DFT results

When TiNb2Si2C5 (R3m) (on the lattice of HfNb2Si2C5) is calculated with PBEsol (remark: without LO-TO splitting), the ω_max(Γ) is 708 1/cm.
When Na3Ag3As2 (sodium silver arsenide) (No. 166) is calculated with BLYP, the me* is 0.16 m_0.
We ran PBEsol on hexagonal GaInO3 (No. 194) (under uniaxial strain of -2.25% in the [11-20] direction) and found that its strain energy is 3.431 meV/atom and its longitudinal stress in uniaxial tension (+) or compression (−) is -4.271 GPa.
We ran LAK on intermetallic Hf2AuCu (No. 123) and found that its density of states N(E) averaged over approximately EF ± 0.2 eV is 0.926 states/eV per atom and its average electron speed at the Fermi level is 3.160 10⁵ m/s.